Computed values

With phonons alone in r²SCAN, at 300 K, we obtain for β-AgLi in Pm$\bar{3}$m (spin-orbit: if heavy) a phonon-limited resistivity at 300 K in r2SCAN, with any correction for spin-orbit coupling of 7.66 μΩ cm and a mean free path of electrons at 300 K in r2SCAN, with any correction for spin-orbit coupling of 14.1 nm.

With TASK, we obtain for ordered Rb$_{0.5}$Na$_{0.5}$NbSe$_{2}$ in P6$_{3}$/mmc a calculated excess of the least direct gap over the band gap in TASK of 0.27 eV.

Calculations on IrNaSe$_{2}$ in P$\bar{3}$m1 with r²SCAN+rVV10 yield a calculated least direct gap of 1.25 eV.

With r²SCAN, we obtain for RhNiFe$_{4}$ in P3m1 a bulk modulus of 190 GPa.

With r²SCAN+U, we obtain for La2Mn2O7 in Fd-3m a density of 6.10 g/cm³ and an energy above competing phases of 80 meV/atom.

With r²SCAN, from the optical spectrum, we obtain for NbWO4 in I41md a plasma energy of the free electrons of 2.29 eV.

With r²SCAN, we obtain for ZnLa$_{2}$BaO$_{5}$ in I4/mcm a magnetic moment of 0.00 μB/atom.

Calculations on Cd$_{2}$Ti$_{5}$C$_{3}$ in R$\bar{3}$m with GGA-PBEsol yield a volume of 13.6 Å³/atom.

With r²SCAN, we obtain for LaY2Ta3O12 in C2/c (remark: without LO-TO splitting) a highest zone-center phonon of 830 cm-1.

Calculations on SrPbSe2 in R-3m with r²SCAN+rVV10 yield a bulk modulus of 50 GPa.

Calculations on wolframite-type MoMnO$_{4}$ with r²SCAN+U yield a density of 5.20 g/cm³ and an energy above competing phases of -78 meV/atom. In the lab, MoMnO4 (monoclinic, C2/m) shows a density of 4.05 g/cm³ (298 K).

With HSE, we obtain for Cu$_{2}$BaO$_{4}$ in Fmmm a calculated band gap of 2.72 eV.

Calculations on Be$_{4}$Mg$_{2}$CO$_{4}$ in I4/mmm (temperature: 300) with r²SCAN yield a lattice thermal conductivity along c at 300 K by the Boltzmann equation in r2SCAN of 11.92 W/(m K).

Calculations on Hg2GeSe4 in I-42m (carriers: holes) with a thermal average over PBEsol's bands (fitted to HSE06's, with spin-orbit coupling) yield a holes' conductivity mass on HSE06's bands of 0.487 mₑ.

With r²SCAN, we obtain for CaGeN2 in I-42d a static dielectric constant of 14.6.

With r²SCAN, we obtain for ordered CuGa$_{0.5}$Al$_{0.5}$Se$_{2}$ in I$\bar{4}$2m a calculated band gap of 0.62 eV. Measurements on CuGa0.5Al0.5Se2 (alloy) find a band gap of 2.21 eV (single crystal, 10 K, from A exciton series, wavelength-modulated reflectivity).